Computed values

Calculations on orthorhombic ordered Cd₀.₂₅Hg₀.₇₅Se₀.₂₅Te₀.₇₅ in Amm2 with DFT (PBEsol) yield a lowest optical phonon frequency at Γ (imaginary shown as negative) of 16.13 cm-1.

Calculations on InAl3Sb4 in P3m1 (+3% biaxial strain in the (11-20) plane) with PET-OMat-S (machine-learned potential) yield a lowest optical phonon frequency at Γ (imaginary shown as negative) of 33.53 cm-1.

Calculations on monoclinic ordered Cs₀.₅Rb₀.₅AuBrF₂ in Cm (in the unit cell of CsRbAu₂Cl₂F₄) with DFT (PBEsol) yield a lowest optical phonon frequency at Γ (imaginary shown as negative) of 26.53 cm-1.

Calculations on tetragonal BaCu₂AlS₄ in I4̄2m with DFT (PBEsol) yield a lowest optical phonon frequency at Γ (imaginary shown as negative) of 61.39 cm-1.

With DFT-LDA, we obtain for H2HgNCl in Pmma (+0.5% uniaxial strain along [010]) a lowest optical phonon frequency at Γ (imaginary shown as negative) of 44.91 cm-1.

Calculations on orthorhombic Rh₅Sn in Cmmm with DFT (PBEsol) yield a lowest optical phonon frequency at Γ (imaginary shown as negative) of 119.5 cm-1.

With DFT (PBEsol), we obtain for rhombohedral Be₃Cd₂Zn₂S₇ in R3m a lowest optical phonon frequency at Γ (imaginary shown as negative) of 33.26 cm-1, a mean electronic dielectric constant ε∞ of 5.931, a direction-averaged lattice contribution to the thermal conductivity at 300 K of 9.351 W/m·K, a lattice thermal conductivity perpendicular to the c axis at 300 K of 10.99 W/m·K, a κph ∥ c at 300 K of 6.073 W/m·K and a mean κ_lat of the monoisotopic crystal at T = 300 K of 9.757 W/m·K.

Calculations on tetragonal SrCdBiF in P4/nmm with PET-OMat-S (machine-learned potential) yield a lowest optical phonon frequency at Γ (imaginary shown as negative) of 42.77 cm-1.

Calculations on tetragonal Mg₃BN₃ in P4/mmm (shear strain of +2.4% between the [110] and [001] directions) with DFT (PBEsol) yield a lowest optical phonon frequency at Γ (imaginary shown as negative) of 145.1 cm-1, a direction-averaged lattice contribution to the thermal conductivity at 300 K of 15.34 W/m·K, a lattice thermal conductivity perpendicular to the c axis at 300 K of 17.55 W/m·K, a κph ∥ c at 300 K of 10.94 W/m·K and a mean κ_lat of the monoisotopic crystal at T = 300 K of 15.79 W/m·K.

Calculations on monoclinic Ba₂Bi₂O₂Te₃ in C2/m (in the unit cell of Ba₂Bi₂O₂Se₃) with r2SCAN meta-GGA yield a lowest optical phonon frequency at Γ (imaginary shown as negative) of 59.60 cm-1, a mean electronic dielectric constant ε∞ of 11.13 and a directionally averaged long-wavelength refractive index of 3.336.

With HSE06 hybrid DFT, we obtain for ScPb in Cmcm a lowest optical phonon frequency at Γ (imaginary shown as negative) of 35.60 cm-1.

Calculations on triclinic Cd₂Mg₃ZnO₆ in P1 with HSE06 hybrid DFT yield a lowest optical phonon frequency at Γ (imaginary shown as negative) of 80.44 cm-1.

With SevenNet-l3i5 (machine-learned potential), we obtain for kesterite-type Cu₂ZnGeTe₄ (uniaxial strain ∥ [100]: -2%) a lowest optical phonon frequency at Γ (imaginary shown as negative) of 50.45 cm-1.

With DFT (PBEsol), we obtain for tetragonal Sr₂RuGaN in P4/mmm a lowest optical phonon frequency at Γ (imaginary shown as negative) of -26.87 cm-1.

Calculations on rhombohedral CdBe₄S₄Se in R3m with DFT (PBEsol) yield a lowest optical phonon frequency at Γ (imaginary shown as negative) of 40.57 cm-1.

With r2SCAN meta-GGA, we obtain for rhombohedral KZn₂BO₃Cl₂ in R32 (+1.5% equibiaxial strain in (0001), other strain components zero) a lowest optical phonon frequency at Γ (imaginary shown as negative) of 46.66 cm-1.

With r2SCAN meta-GGA, we obtain for MgB2SeS3 in Cm a lowest optical phonon frequency at Γ (imaginary shown as negative) of 81.45 cm-1.

Calculations on rhombohedral CdHfN₂ in R3̄m (+0.8% equibiaxial strain in (0001)) with DFT (PBEsol) yield a lowest optical phonon frequency at Γ (imaginary shown as negative) of 62.22 cm-1, a mean electronic dielectric constant ε∞ of 9.670, a directionally averaged long-wavelength refractive index of 3.110 and a linear birefringence (e-ray index minus o-ray index) of -0.255.

With r2SCAN+D3(BJ), we obtain for black P in Cmce (uniaxial strain ∥ [100]: -0.75%) a lowest optical phonon frequency at Γ (imaginary shown as negative) of 135.4 cm-1.

Calculations on blue gold (AuIn₂) (uniaxial strain ∥ [111]: -1.6%) with HSE06 hybrid DFT yield a lowest optical phonon frequency at Γ (imaginary shown as negative) of 113.2 cm-1.

With PET-OMAD-S (machine-learned potential), we obtain for trigonal Au₂In₂Sb in P3̄m1 a lowest optical phonon frequency at Γ (imaginary shown as negative) of 54.41 cm-1.

With PET-MAD-S 1.6 (machine-learned potential), we obtain for orthorhombic Hf₂ZrGa₃Al₆ in Fmmm a lowest optical phonon frequency at Γ (imaginary shown as negative) of 69.39 cm-1.

Calculations on hexagonal Ta₂SiC in P6₃/mmc with DFT (PBEsol) yield a lowest optical phonon frequency at Γ (imaginary shown as negative) of 84.17 cm-1.

With SevenNet-0 (machine-learned potential), we obtain for monoclinic BaPAs in P2₁/m a lowest optical phonon frequency at Γ (imaginary shown as negative) of 48.13 cm-1.

Calculations on tetragonal AgGaCl₄ in I4̄ with DFT (PBEsol) yield a lowest optical phonon frequency at Γ (imaginary shown as negative) of 32.44 cm-1, a mean electronic dielectric constant ε∞ of 3.001, a directionally averaged long-wavelength refractive index of 1.732 and a linear birefringence (e-ray index minus o-ray index) of 0.039.

Calculations on orthorhombic SiS₂ with HSE06+D3 yield a lowest optical phonon frequency at Γ (imaginary shown as negative) of 63.45 cm-1.

Calculations on monoclinic Ga₂S₂Se in Cc with r2SCAN meta-GGA yield a lowest optical phonon frequency at Γ (imaginary shown as negative) of 65.27 cm-1, a mean electronic dielectric constant ε∞ of 5.787 and a directionally averaged long-wavelength refractive index of 2.406.

With DFT (PBEsol), we obtain for Na2BaSnCl6 in R3 (on the lattice of Na2SrSnCl6) a lowest optical phonon frequency at Γ (imaginary shown as negative) of 56.99 cm-1.

Calculations on rhombohedral HfCoNiSi₃ in R3m with PET-OMat-S (machine-learned potential) yield a lowest optical phonon frequency at Γ (imaginary shown as negative) of 105.7 cm-1.

Calculations on In3AlPSb3 in Amm2 (on the lattice of In3AlAsSb3) with r2SCAN meta-GGA yield a lowest optical phonon frequency at Γ (imaginary shown as negative) of 39.10 cm-1.

Calculations on rhombohedral InGa₂BAs₄ in R3m (-0.8% equibiaxial strain in (0001)) with PET-MAD-S 1.6 (machine-learned potential) yield a lowest optical phonon frequency at Γ (imaginary shown as negative) of 43.22 cm-1.

With PET-OMat-S (machine-learned potential), we obtain for monoclinic ordered Mg₀.₅Hg₀.₅SnTe₂ in P2/m a lowest optical phonon frequency at Γ (imaginary shown as negative) of 21.63 cm-1.